Simulation summary

crystal & case & method & remark & result \\
\hline
CH$_2$-bridged OSG (SiCOH) with CH$_2$ at 25% of the bridging sites (modeled as Si$_{32}$C$_{16}$O$_{48}$H$_{32}$) & reaction Si-O + HBr → Si-Br + H-O of one molecule with one Si-O bond, at one 1.6 Å bond picked as typical, with the attacked Si bonded to 4 O, and the leaving O to 2 Si at an angle of 158° to the bond & r²SCAN+rVV10 & this method missed its lab check on reaction energies; the glass is a bond-switching model; the attacked bond doesn't fully break & Gibbs energy of reaction Δ$_r$G (25 °C, all partial pressures 1 bar) 1.76 eV; Gibbs energy of reaction Δ$_r$G (400 °C, all partial pressures 1 bar) 2.34 eV; Gibbs energy of reaction Δ$_r$G (900 °C, all partial pressures 1 bar) 3.07 eV \\
non-crystalline GeS$_2$ & reaction Ge-S + H2O → Ge-OH + H-S of one molecule with one Ge-S bond, at one 2.23 Å bond picked as typical, with the attacked Ge bonded to 4 S, and the leaving S to 2 Ge at an angle of 109° to the bond & r²SCAN+rVV10 & this method missed its lab check on reaction energies; a learned potential made the glass & Gibbs energy of reaction Δ$_r$G (25 °C, all partial pressures 1 bar) 0.86 eV; Gibbs energy of reaction Δ$_r$G (400 °C, all partial pressures 1 bar) 1.46 eV; Gibbs energy of reaction Δ$_r$G (900 °C, all partial pressures 1 bar) 2.20 eV \\
Si$_{32}$P$_4$O$_{74}$ supercell representing PSG with Si/P = 8 & reaction Si-O + HBr → Si-Br + H-O of one molecule with one Si-O bond, at one 1.63 Å bond picked for a low transition state, with the attacked Si bonded to 4 O, and the leaving O to 2 Si at an angle of 126° to the bond & r²SCAN+rVV10 & this method missed its lab check on reaction energies; the glass is a bond-switching model; the attacked bond doesn't fully break & Gibbs energy of reaction Δ$_r$G (25 °C, all partial pressures 1 bar) 0.88 eV; Gibbs energy of reaction Δ$_r$G (400 °C, all partial pressures 1 bar) 1.45 eV; Gibbs energy of reaction Δ$_r$G (900 °C, all partial pressures 1 bar) 2.16 eV \\
a-SiOₓ (x = 1.5, Si$_{44}$O$_{66}$ model) & reaction Si-Si + NH3 → Si-NH2 + H-Si of one molecule with one Si-Si bond, at one 2.42 Å bond picked for a low transition state, with the attacked Si bonded to 2 O and 2 Si, and the leaving Si to 2 O and 2 Si at angles of 102°, 111° and 117° to the bond & r²SCAN+rVV10 & this method missed its lab check on reaction energies; the glass is a bond-switching model & Gibbs energy of reaction Δ$_r$G (25 °C, all partial pressures 1 bar) -0.78 eV; Gibbs energy of reaction Δ$_r$G (400 °C, all partial pressures 1 bar) -0.17 eV; Gibbs energy of reaction Δ$_r$G (900 °C, all partial pressures 1 bar) 0.59 eV \\
porous organosilicate glass (SiCOH) with two methyl groups to three Si (modelled as Si27C18O45H54) & reaction Si-O + H2 → Si-H + H-O of one molecule with one Si-O bond, at one 1.61 Å bond picked as typical, with the attacked Si bonded to 4 O, and the leaving O to 2 Si at an angle of 143° to the bond & r²SCAN+rVV10 & this method missed its lab check on reaction energies; the glass is a bond-switching model & Gibbs energy of reaction Δ$_r$G (25 °C, all partial pressures 1 bar) 1.74 eV; Gibbs energy of reaction Δ$_r$G (400 °C, all partial pressures 1 bar) 2.17 eV; Gibbs energy of reaction Δ$_r$G (900 °C, all partial pressures 1 bar) 2.74 eV \\
amorphous Si4O5N2 & reaction Si-O + H2O → Si-OH + H-O of one molecule with one Si-O bond, at one 1.62 Å bond picked as typical, with the attacked Si bonded to 3 O and 1 N, and the leaving O to 2 Si at an angle of 124° to the bond & r²SCAN+rVV10 & this method missed its lab check on reaction energies; a learned potential made the glass; the attacked bond doesn't fully break & Gibbs energy of reaction Δ$_r$G (25 °C, all partial pressures 1 bar) 1.70 eV; Gibbs energy of reaction Δ$_r$G (400 °C, all partial pressures 1 bar) 2.32 eV; Gibbs energy of reaction Δ$_r$G (900 °C, all partial pressures 1 bar) 3.11 eV \\
hydrogenated amorphous silicon carbide (a-SiC:H, 42 at.% H, Si$_{40}$C$_{44}$H$_{60}$ cell) & reaction Si-CH3 + H2O → Si-OH + CH4 of one molecule with one Si-CH3 bond, at one 1.89 Å bond picked as typical, with the attacked Si bonded to 4 C, and the leaving C to 3 H and 1 Si at angles of 104°, 109° and 122° to the bond & r²SCAN+rVV10 & this method missed its lab check on reaction energies; the glass is a bond-switching model & ΔG$_r$ (byproduct removed to the gas phase, T = 25 °C, p$_i$ = 1 bar for every gas) -1.29 eV; ΔG$_r$ (byproduct removed to the gas phase, T = 400 °C, p$_i$ = 1 bar for every gas) -1.25 eV; ΔG$_r$ (byproduct removed to the gas phase, T = 900 °C, p$_i$ = 1 bar for every gas) -1.19 eV \\
non-crystalline TiO$_2$ & reaction Ti-O + NH3 → Ti-NH2 + H-O of one molecule with one Ti-O bond, at one 1.78 Å bond picked for a low transition state, with the attacked Ti bonded to 5 O, and the leaving O to 2 Ti at an angle of 131° to the bond & r²SCAN+rVV10 & this method missed its lab check on reaction energies; a learned potential made the glass; other bonds change too; the search is unsure in glasses with a metal; the attacked bond doesn't fully break & Gibbs energy of reaction Δ$_r$G (25 °C, all partial pressures 1 bar) 0.40 eV; Gibbs energy of reaction Δ$_r$G (400 °C, all partial pressures 1 bar) 1.05 eV; Gibbs energy of reaction Δ$_r$G (900 °C, all partial pressures 1 bar) 1.88 eV \\
non-crystalline Zr$_2$Al$_2$O$_7$ & reaction Zr-O + HF → Zr-F + H-O of one molecule with one Zr-O bond, at one 2.03 Å bond picked for a low transition state, with the attacked Zr bonded to 7 O, and the leaving O to 1 Al and 2 Zr at angles of 104° and 129° to the bond & r²SCAN+rVV10 & this method missed its lab check on reaction energies; a learned potential made the glass; other bonds change too; the search is unsure in glasses with a metal; the molecule falls apart with no barrier; the attacked bond doesn't fully break & Gibbs energy of reaction Δ$_r$G (25 °C, all partial pressures 1 bar) -0.34 eV; Gibbs energy of reaction Δ$_r$G (400 °C, all partial pressures 1 bar) 0.26 eV; Gibbs energy of reaction Δ$_r$G (900 °C, all partial pressures 1 bar) 1.05 eV \\
amorphous ZrO2 & reaction Zr-O + NH3 → Zr-NH2 + H-O of one molecule with one Zr-O bond, at one 2.05 Å bond picked as typical, with the attacked Zr bonded to 7 O, and the leaving O to 3 Zr at angles of 98° and 140° to the bond & r²SCAN+rVV10 & this method missed its lab check on reaction energies; a learned potential made the glass; other bonds change too; the search is unsure in glasses with a metal; the attacked bond doesn't fully break; includes a lasting rearrangement of the glass & Gibbs energy of reaction Δ$_r$G (25 °C, all partial pressures 1 bar) 2.41 eV; Gibbs energy of reaction Δ$_r$G (400 °C, all partial pressures 1 bar) 3.06 eV; Gibbs energy of reaction Δ$_r$G (900 °C, all partial pressures 1 bar) 3.89 eV \\
hydrogenated a-SiCN containing 39 atom % H (Si$_{36}$N$_{22}$C$_{28}$H$_{54}$ supercell) & reaction Si-CH3 + H2S → Si-SH + CH4 of one molecule with one Si-CH3 bond, at one 1.86 Å bond picked as typical, with the attacked Si bonded to 2 N and 2 C, and the leaving C to 3 H and 1 Si at angles of 110°, 111° and 112° to the bond & r²SCAN+rVV10 & this method missed its lab check on reaction energies; the glass is a bond-switching model & ΔG$_r$ (byproduct removed to the gas phase, T = 25 °C, p$_i$ = 1 bar for every gas) -0.71 eV; ΔG$_r$ (byproduct removed to the gas phase, T = 400 °C, p$_i$ = 1 bar for every gas) -0.65 eV; ΔG$_r$ (byproduct removed to the gas phase, T = 900 °C, p$_i$ = 1 bar for every gas) -0.55 eV \\
non-crystalline HfAl$_2$O$_5$ & reaction Al-O + HF → Al-F + H-O of one molecule with one Al-O bond, at one 1.88 Å bond picked for a low product, with the attacked Al bonded to 6 O, and the leaving O to 3 Al at angles of 89° and 120° to the bond & r²SCAN+rVV10 & this method missed its lab check on reaction energies; a learned potential made the glass; other bonds change too; the search is unsure in glasses with a metal; the molecule falls apart with no barrier; includes a lasting rearrangement of the glass & Gibbs energy of reaction Δ$_r$G (25 °C, all partial pressures 1 bar) -1.16 eV; Gibbs energy of reaction Δ$_r$G (400 °C, all partial pressures 1 bar) -0.57 eV; Gibbs energy of reaction Δ$_r$G (900 °C, all partial pressures 1 bar) 0.19 eV \\
non-crystalline Si$_2$N$_2$O & reaction Si-N + H2 → Si-H + H-N of one molecule with one Si-N bond, at one 1.75 Å bond picked as typical, with the attacked Si bonded to 1 O and 3 N, and the leaving N to 3 Si at angles of 119° and 132° to the bond & r²SCAN+rVV10 & this method missed its lab check on reaction energies; a learned potential made the glass & Gibbs energy of reaction Δ$_r$G (25 °C, all partial pressures 1 bar) 2.32 eV; Gibbs energy of reaction Δ$_r$G (400 °C, all partial pressures 1 bar) 2.82 eV; Gibbs energy of reaction Δ$_r$G (900 °C, all partial pressures 1 bar) 3.51 eV \\
densified a-SiO$_2$ & reaction Si-O + HF → Si-F + H-O of one molecule with one Si-O bond, at one 1.65 Å bond picked for a low transition state, with the attacked Si bonded to 4 O, and the leaving O to 2 Si at an angle of 124° to the bond & r²SCAN+rVV10 & this method missed its lab check on reaction energies; the glass is a bond-switching model & Gibbs energy of reaction Δ$_r$G (25 °C, all partial pressures 1 bar) -0.56 eV; Gibbs energy of reaction Δ$_r$G (400 °C, all partial pressures 1 bar) 0.01 eV; Gibbs energy of reaction Δ$_r$G (900 °C, all partial pressures 1 bar) 0.74 eV \\
amorphous SiOCN (hydrogen content 11 at.%, cell composition Si$_{40}$O$_{40}$N$_{18}$C$_{10}$H$_{14}$) & reaction Si-N + HF → Si-F + H-N of one molecule with one Si-N bond, at one 1.72 Å bond picked as typical, with the attacked Si bonded to 2 O and 2 N, and the leaving N to 3 Si at angles of 118° and 118° to the bond & r²SCAN+rVV10 & this method missed its lab check on reaction energies; the glass is a bond-switching model; the attacked bond doesn't fully break & Gibbs energy of reaction Δ$_r$G (25 °C, all partial pressures 1 bar) 1.24 eV; Gibbs energy of reaction Δ$_r$G (400 °C, all partial pressures 1 bar) 1.84 eV; Gibbs energy of reaction Δ$_r$G (900 °C, all partial pressures 1 bar) 2.62 eV \\
non-crystalline Si$_3$N$_4$ & reaction Si-N + HCl → Si-Cl + H-N of one molecule with one Si-N bond, at one 1.65 Å bond picked for a low transition state, with the attacked Si bonded to 4 N, and the leaving N to 3 Si at angles of 118° and 132° to the bond & r²SCAN+rVV10 & this method missed its lab check on reaction energies; a learned potential made the glass; the molecule falls apart with no barrier; the attacked bond doesn't fully break & Gibbs energy of reaction Δ$_r$G (25 °C, all partial pressures 1 bar) 0.60 eV; Gibbs energy of reaction Δ$_r$G (400 °C, all partial pressures 1 bar) 1.22 eV; Gibbs energy of reaction Δ$_r$G (900 °C, all partial pressures 1 bar) 2.04 eV \\
amorphous HfSiO4 & reaction Hf-O + H2O → Hf-OH + H-O of one molecule with one Hf-O bond, at one 2.07 Å bond picked as typical, with the attacked Hf bonded to 6 O, and the leaving O to 3 Hf at angles of 98° and 138° to the bond & r²SCAN+rVV10 & this method missed its lab check on reaction energies; a learned potential made the glass; other bonds change too; the search is unsure in glasses with a metal; the attacked bond doesn't fully break & Gibbs energy of reaction Δ$_r$G (25 °C, all partial pressures 1 bar) 0.28 eV; Gibbs energy of reaction Δ$_r$G (400 °C, all partial pressures 1 bar) 0.89 eV; Gibbs energy of reaction Δ$_r$G (900 °C, all partial pressures 1 bar) 1.66 eV \\
borophosphosilicate glass with three B and two P to 14 Si (modelled as Si28B6P4O75) & reaction Si-O + H2O → Si-OH + H-O of one molecule with one Si-O bond, at one 1.62 Å bond picked as typical, with the attacked Si bonded to 4 O, and the leaving O to 2 Si at an angle of 143° to the bond & r²SCAN+rVV10 & this method missed its lab check on reaction energies; the glass is a bond-switching model & Gibbs energy of reaction Δ$_r$G (25 °C, all partial pressures 1 bar) 0.75 eV; Gibbs energy of reaction Δ$_r$G (400 °C, all partial pressures 1 bar) 1.34 eV; Gibbs energy of reaction Δ$_r$G (900 °C, all partial pressures 1 bar) 2.09 eV \\
amorphous fluorinated silicon oxide (SiOF) with 7 at.% fluorine (simulation cell Si$_{36}$F$_8$O$_{68}$) & reaction Si-O + H2 → Si-H + H-O of one molecule with one Si-O bond, at one 1.63 Å bond picked for a low product, with the attacked Si bonded to 4 O, and the leaving O to 2 Si at an angle of 123° to the bond & r²SCAN+rVV10 & this method missed its lab check on reaction energies; the glass is a bond-switching model & Gibbs energy of reaction Δ$_r$G (25 °C, all partial pressures 1 bar) 1.29 eV; Gibbs energy of reaction Δ$_r$G (400 °C, all partial pressures 1 bar) 1.76 eV; Gibbs energy of reaction Δ$_r$G (900 °C, all partial pressures 1 bar) 2.38 eV \\
Si$_{22}$C$_{22}$O$_{33}$H$_{66}$ model of organosilicate glass (SiCOH) with a methyl-to-silicon ratio of 1 & reaction Si-O + NH3 → Si-NH2 + H-O of one molecule with one Si-O bond, at one 1.63 Å bond picked for a low transition state, with the attacked Si bonded to 3 O and 1 C, and the leaving O to 2 Si at an angle of 140° to the bond & r²SCAN+rVV10 & this method missed its lab check on reaction energies; the glass is a bond-switching model & Gibbs energy of reaction Δ$_r$G (25 °C, all partial pressures 1 bar) 0.80 eV; Gibbs energy of reaction Δ$_r$G (400 °C, all partial pressures 1 bar) 1.40 eV; Gibbs energy of reaction Δ$_r$G (900 °C, all partial pressures 1 bar) 2.16 eV \\
non-crystalline Al$_2$O$_3$ & reaction Al-O + CH3OH → Al-OCH3 + H-O of one molecule with one Al-O bond, at one 1.81 Å bond picked as typical, with the attacked Al bonded to 4 O, and the leaving O to 4 Al at angles of 105°, 106° and 109° to the bond & r²SCAN+rVV10 & this method missed its lab check on reaction energies; a learned potential made the glass; other bonds change too; the search is unsure in glasses with a metal; includes a lasting rearrangement of the glass & Gibbs energy of reaction Δ$_r$G (25 °C, all partial pressures 1 bar) 4.93 eV; Gibbs energy of reaction Δ$_r$G (400 °C, all partial pressures 1 bar) 5.76 eV; Gibbs energy of reaction Δ$_r$G (900 °C, all partial pressures 1 bar) 6.82 eV \\
a-SiO$_2$ (1 OH per 6 Si, Si$_{36}$O$_{75}$H$_6$ supercell) & reaction Si-O + NH3 → Si-NH2 + H-O of one molecule with one Si-O bond, at one 1.64 Å bond picked for a low transition state, with the attacked Si bonded to 4 O, and the leaving O to 2 Si at an angle of 120° to the bond & r²SCAN+rVV10 & this method missed its lab check on reaction energies; the glass is a bond-switching model & Gibbs energy of reaction Δ$_r$G (25 °C, all partial pressures 1 bar) 0.51 eV; Gibbs energy of reaction Δ$_r$G (400 °C, all partial pressures 1 bar) 1.13 eV; Gibbs energy of reaction Δ$_r$G (900 °C, all partial pressures 1 bar) 1.92 eV \\
hydrogenated amorphous silicon carbonitride (SiCN:H) with 21% H (modelled as Si46N32C26H28) & reaction Si-N + H2O → Si-OH + H-N of one molecule with one Si-N bond, at one 1.84 Å bond picked for a low transition state, with the attacked Si bonded to 1 N and 3 C, and the leaving N to 3 Si at angles of 84° and 132° to the bond & r²SCAN+rVV10 & this method missed its lab check on reaction energies; the glass is a bond-switching model; this glass's gap and easiest reactions may be those of defects & Gibbs energy of reaction Δ$_r$G (25 °C, all partial pressures 1 bar) -1.14 eV; Gibbs energy of reaction Δ$_r$G (400 °C, all partial pressures 1 bar) -0.49 eV; Gibbs energy of reaction Δ$_r$G (900 °C, all partial pressures 1 bar) 0.34 eV \\
organosilicate glass (SiCOH) with one methyl group to three Si (modelled as Si30C10O55H30) & reaction Si-O + H2 → Si-H + H-O of one molecule with one Si-O bond, at one 1.61 Å bond picked as typical, with the attacked Si bonded to 4 O, and the leaving O to 2 Si at an angle of 132° to the bond & r²SCAN+rVV10 & this method missed its lab check on reaction energies; the glass is a bond-switching model & Gibbs energy of reaction Δ$_r$G (25 °C, all partial pressures 1 bar) 2.13 eV; Gibbs energy of reaction Δ$_r$G (400 °C, all partial pressures 1 bar) 2.60 eV; Gibbs energy of reaction Δ$_r$G (900 °C, all partial pressures 1 bar) 3.23 eV \\